Calculated properties

r2SCAN-D4//ωB97X-D3(BJ) gives the gas-phase ion-pair formation e⁻ + AsI → As⁺ + I⁻ + e⁻ (remark: not checked against measurements; an atom's spin-orbit lowering may be too small) a thermochemical threshold energy at 0 K of 9.22 eV.
spin-polarized r2SCAN+rVV10 on geometries relaxed without spin gives a wurtzite-phase Al0.67Sc0.33N(0001) layer between two platinum (111) contacts held at the same potential (16 cation monolayers, chemically ordered with zigzag rows of the minor cation, single-domain state, abrupt contacts to fcc Pt strained onto the film) (remark: the same calculation in HSE06 missed its lab check) an electron barrier (interface that the polarization points away from) of 1.86 eV, an electron barrier (interface that the polarization points toward) of 2.19 eV, a hole barrier (interface that the polarization points away from) of 1.45 eV and a hole barrier (interface that the polarization points toward) of 1.13 eV.
HSE06-D3(BJ)//r2SCAN+rVV10 predicts that MoO2Cl2 adsorbed on a full inhibitor layer of trichloro(propyl)silane (bound by Si(nPr)Cl3 + H* → SiC3H7Cl2* + HCl; 2.6 per nm²) on a-Si3N4 with 4.3 NH2/nm² and 4.3 NH/nm² (in-plane cell area 1.16 nm²) (remark: not checked against measurements; one patch of a glass that a learned potential made; the slab has a lower form) has a molecular adsorption energy (negative if bound) of -0.66 eV.
RPBE on r2SCAN geometries gives Rh at an Mo site in a-MoN (mean across local environments, one per site) (remark: not checked against measurements; a learned potential made the glass) a substitution energy (against bulk Rh and bulk Mo) of 1.47 eV.
DFT-r2SCAN gives an O atom (bonded to 3 In; 3.38 Å from the defect) at interstitial H (charge +1; as a hydroxyl; nearest metals Ga at 2.4 Å, In at 2.6 Å, In at 2.6 Å, Zn at 2.7 Å and In at 2.8 Å) in non-crystalline In–Ga–Zn oxide with [In]:[Ga]:[Zn] = 3:1:2 (remark: not checked against measurements; a learned potential made the glass; without the cell's charged background, about 0.2 eV higher per unit of positive charge; with the core hole its sign may differ) an initial-state O 1s binding-energy shift (relative to its element's mean in the defect-free film) of -0.50 eV and an initial-state O 1s binding-energy shift (relative to the same atom without the defect) of 0.29 eV.
r2SCAN with HSE06 band edges predicts that Ta_Ga in CuAu-I Ga0.5Al0.5As (ordered alloy, at the chemical-potential limit that minimizes the defect formation energy, μ_Ta = -0.93 eV and μ_Ga = -0.57 eV referenced to the elements) (remark: not converged with the cell's size; not checked against measurements) has a formation energy with Fermi level at valence band top (charge -1) of 4.77 eV.
r2SCAN on r2SCAN+rVV10 geometries gives an Al atom (in C4H13AlN; bonded to 2 H and N, and to 3 Cu of the surface) of reacted AlH3(NEtMe2) (split into C4H13AlN (on Cu) and H (on Cu)) on uncovered (111) face of copper (θ = 1.14 nm⁻²) (remark: other products may be lower) a Bader charge of Al (ground state) of 2.05 e, a Bader charge of Al (with the core hole, counting its charge) of 1.31 e and an adsorbate's gain of Bader electrons with the core hole (which overstates the charge transfer) of 1.38.
r2SCAN+rVV10 gives initially clean amorphous InGaZnO4 after adsorption of 6.0 HCl/nm² (1.16 nm² slab cell) (remark: a rebuilt layer, which a real surface needn't reach; from a provisional projection; one patch of a glass that a learned potential made) a mean ICOHP of the intact back bonds to O before the modification (surface Zn bonded to 2 Cl of the added atoms) of -1.28 eV and a mean ICOHP of the intact back bonds to O after the modification (surface Zn bonded to 2 Cl of the added atoms) of -1.88 eV.
ωB97M-V//ωB97X-D3(BJ) gives the H-loss channel forming BHF⁻ in DEA to gaseous BH2F (remark: not checked against measurements) a thermochemical threshold energy at 0 K of 4.10 eV.
harmonic transition-state theory on r2SCAN+rVV10//rev-vdW-DF2 gives the dissociation step *Ti(NH2)F4 → *TiF4 + *NH2 on the (100) facet of TiN terminated by both N and Ti (remark: the same calculation in rev-vdW-DF2 missed its lab check on barriers) a log10 of the forward rate constant in s⁻¹ (200 °C) of -1.4, a log10 of the forward rate constant in s⁻¹ (300 °C) of 1.1, a log10 of the forward rate constant in s⁻¹ (400 °C) of 2.9 and a log10 of the backward rate constant in s⁻¹ (300 °C, per site at unit coverages) of 5.0.
r2SCAN + Boltzmann transport with a constant mean free path predicts that ZrNi4P2 (P42/mnm, no. 136) (r2SCAN-optimized geometry) (remark: this method missed its lab check) has an apparent carrier density from the size of the mean Hall coefficient at 295 K of 8.62 ×10²² cm⁻³ and a Hall mobility at 295 K per nm of mean free path of 0.604 cm²/(V s).
HSE06 on r2SCAN+rVV10 geometries gives polar orthorhombic (Pca21) Hf0.5Zr0.5O2 with Sc on 12.5% of the cation sites and Ta on 12.5% of the cation sites (stress-free, one quasi-random Hf12Zr12Sc4Ta4O64 cell) (remark: not checked against measurements) a calculated band gap (counting any defect levels) of 5.21 eV.
r2SCAN+rVV10 gives Ti(NMe2)4 adsorbed on a free monolayer of MoS2, with one top S in 16 missing (coverage 0.72 per nm², intact) (remark: not checked against measurements; the gap nearly closes, so it's sensitive to the cell and method) an adsorption energy (negative if bound) of -0.78 eV.
HSE06 on r2SCAN geometries gives an O atom (bonded to 3 In and 1 Zn; 3.87 Å from the defect) at interstitial H (charge -1; as H on metal; nearest metals In at 1.8 Å, In at 2.1 Å, Ga at 2.9 Å, In at 3.6 Å and In at 3.7 Å) in non-crystalline In–Ga–Zn oxide with [In]:[Ga]:[Zn] = 10:1:1 (remark: such values missed their lab check; a learned potential made the glass; usually not the lowest form at this charge) a quadrupole coupling C_Q of ¹⁷O of 2.04 MHz.
ωB97M-V//PBE0-D3(BJ) gives the gas-phase reaction Ru(allyl)2(cod) + H2 → Ru(allyl)H(cod) + propene (cod: 1,5-cyclooctadiene) (remark: not checked against measurements; a species has a lower, rearranged form) a reaction enthalpy at 298 K of 57.4 kJ/mol, a Gibbs energy of reaction at 298 K and 1 bar of 27 kJ/mol, a Gibbs energy of reaction at 500 K and 1 bar of 8 kJ/mol and a Gibbs energy of reaction at 700 K and 1 bar of -9 kJ/mol.
PBE0-D3(BJ) gives the gas-phase reaction Ru(EtCp)2 + H2 → Ru(EtCp)H + EtCpH (remark: not checked against measurements) a reaction enthalpy at 298 K of 354.1 kJ/mol and a reaction entropy at 298 K and 1 bar of 105 J/(mol K).